DFT results

- AgLa<sub>2</sub>PbSb<sub>4</sub> (space group No. 115): PET-OMAD-S (machine-learned potential) volume 27.2 Å³ per atom
- C<sub>4</sub>CaZr (space group No. 2), +3.6% biaxial strain in the (001) plane: MACE-MPA-0 (machine-learned potential) energy relative to the unstrained cell 12.13 meV/atom, mean in-plane stress, positive in tension 3.656 GPa
- C<sub>2</sub>NbSi (space group No. 156): GGA-PBEsol formation energy 0.09 eV per atom
- NbScSe<sub>6</sub>, 2D sheet: GGA-PBEsol (remark: doubtful) density of states within about 0.2 eV of the Fermi level 0.246 states/eV per atom
- ordered Ta<sub>0.75</sub>Nb<sub>0.25</sub>Ru (space group No. 139): MACE-MPA-0 (machine-learned potential) volume 16.2 Å³ per atom
- ordered Ge<sub>0.5</sub>Si<sub>0.5</sub>O<sub>2</sub> (space group No. 20): PET-OMat-S (machine-learned potential) volume 15.3 Å³ per atom
- rock-salt ZnO (space group Fm-3m): GGA-PBE (remark: doubtful) hole mass (harmonic mean over directions) 0.795 m_e [experiment: ZnO (P63mc): hole mass 0.59 m_e (overall value)]
- AlAs<sub>2</sub>Ga<sub>3</sub>N<sub>2</sub> (space group No. 156): GGA-PBE density of states within about 0.2 eV of the Fermi level 0.146 states/eV per atom
- O<sub>4</sub>TaV (space group No. 36): BLYP (remark: doubtful) hole mass (harmonic mean over directions) 5.990 m_e
- corundum-type gallia, +3% shear strain between [0001] and [1-100]: GGA-PBEsol energy relative to the unstrained cell 2.198 meV/atom, shear stress 2.385 GPa
- CrS<sub>4</sub>V (space group No. 187): LDA theoretical band gap 0.00 eV
- PtSe<sub>4</sub>Sn, 2D sheet: rVV10 ionization potential 5.51 eV
- Ni<sub>3</sub>Pt (space group No. 221), on the lattice of MnNi3: GGA-PBEsol lowest optical phonon at the zone centre (negative if imaginary) 186.2 cm⁻¹
- GeO<sub>6</sub>Si<sub>2</sub> (space group No. 5), +1% biaxial strain in the (010) plane: HSE06@PBE theoretical smallest direct gap 6.423 eV
- ordered Sc<sub>0.6</sub>Ga<sub>0.4</sub>N (space group No. 12), -1.5% biaxial strain in the (100) plane: PET-OMAD-S+D3(BJ) (machine-learned potential) volume 10.1 Å³ per atom
- YAlO<sub>3</sub> (yttrium orthoaluminate) (space group No. 155), -3% uniaxial strain along [0001], other dimensions held: LDA mean electron effective mass 0.50 electron masses